Calculated properties

Formula	Space group	System	Functional	Remark	Formation energy per atom [eV atom⁻¹]
tungsten titanium telluride WTiTe4	Cm, no. 8	-	r2SCAN-L	doubtful: it includes the strain energy of another functional's geometry	-0.32
intermetallic Mg4GaPb	Fd-3m, no. 227	-	r²SCAN	-	-0.14
intermetallic Mg3LaSc2	P4/mmm, no. 123	-	revTPSS	doubtful: it includes the strain energy of another functional's geometry	-0.04
CuGa2SbS2	I-4m2	-	GGA-PBEsol	-	-0.33
CsCuF6	R-3	-	HSE	-	-1.36
intermetallic Ni2FeCo	I-4m2, no. 119	-	DFT-LDA	-	-0.02
Cd2Mg2SSe3	P3m1, no. 156	-	MACE-MPA-0 (machine-learned potential)	-	-0.96
Hf2TiCrN4	Imma	Imma order with 62% unlike pairs	r²SCAN	-	-1.64
magnesium tin telluride MgSnTe2	P4/nmm, no. 129	-	WC	doubtful: it includes the strain energy of another functional's geometry	-0.54
intermetallic Nb5Ru	P4/mmm, no. 123	-	HSE	doubtful: it includes the strain energy of another functional's geometry	-0.21
magnesium zinc mercury selenide MgZnHg4Se6	Cm, no. 8	-	PET-OMat-S+D3(BJ) (machine-learned potential)	-	-0.40
BiInSSe2	P3m1, no. 156	-	RPA@r2SCAN	-	-0.55
intermetallic Ir6GaAl5	Cmmm, no. 65	-	HSE	doubtful: it includes the strain energy of another functional's geometry	-1.06
intermetallic TiTa2W5	Pm, no. 6	-	MS-PBEl	doubtful: it includes the strain energy of another functional's geometry	-0.06
intermetallic Ta3NbW2Pt2	Pmm2, no. 25	-	MACE-MPA-0 (machine-learned potential)	-	-0.31
lead magnesium sulfide PbMgS2	P3m1, no. 156	-	r²SCAN	-	-1.01